{"formula": "Ca2AgN", "sg": "Cmcm", "xc": "PET-OMAD-S (machine-learned potential)", "energy of formation [eV/atom]": -0.67}
{"formula": "DyAu2Al2", "sg": "P4/nmm", "xc": "MS0", "remark": "doubtful: it includes the strain energy of another functional's geometry", "energy of formation [eV/atom]": -0.89}
{"formula": "ordered Mg0.25Zn0.75S0.25Se0.75", "sg": "Cm", "xc": "DFT-r2SCAN", "energy of formation [eV/atom]": -1.04}
{"formula": "TaMoCo5Pt", "sg": "Amm2", "xc": "DFT-PBEsol", "energy of formation [eV/atom]": -0.24}
{"formula": "HfTa3C2As2", "sg": "P3m1", "xc": "DFT-r2SCAN", "energy of formation [eV/atom]": -0.83}
{"formula": "TiMoCu", "sg": "P4/nmm", "xc": "DFT-HSE06", "remark": "doubtful: it includes the strain energy of another functional's geometry", "energy of formation [eV/atom]": -0.15}
{"formula": "Tl3OAt", "sg": "P6_3/mmc", "xc": "DFT-r2SCAN", "energy of formation [eV/atom]": -0.74}
{"formula": "Cr3N", "sg": "P6322", "xc": "DFT-r2SCAN", "energy of formation [eV/atom]": -0.08}
{"formula": "K2Na2PdPtAs4", "sg": "C2/m", "xc": "r²SCAN+rVV10", "remark": "doubtful: it includes the strain energy of another functional's geometry", "energy of formation [eV/atom]": -0.59}
{"formula": "Nb3GaC", "sg": "Cmcm", "xc": "DFT-r2SCAN", "energy of formation [eV/atom]": -0.61}
{"formula": "Ir2Co8NiPt", "sg": "C2", "xc": "BEEF-vdW", "remark": "doubtful: it includes the strain energy of another functional's geometry", "energy of formation [eV/atom]": 0.06}
{"formula": "ordered BaSe0.8Te0.2", "sg": "I4/m", "xc": "DFT-PBEsol", "energy of formation [eV/atom]": -2.00}
{"formula": "Sn3Se4S2", "sg": "Cm", "xc": "MACE-MPA-0+D3(BJ) (machine-learned potential)", "energy of formation [eV/atom]": -0.46}
{"formula": "HfZrTi2N4", "sg": "R-3m", "xc": "optB88-vdW", "remark": "doubtful: it includes the strain energy of another functional's geometry", "energy of formation [eV/atom]": -2.00}
{"formula": "Rb2CdSnTe4", "sg": "I-42m", "xc": "r²SCAN+SOC", "remark": "doubtful: it includes the strain energy of another functional's geometry", "energy of formation [eV/atom]": -0.80}
{"formula": "SrYAuSe3", "sg": "Cmcm", "xc": "MS1", "remark": "doubtful: it includes the strain energy of another functional's geometry", "energy of formation [eV/atom]": -1.57}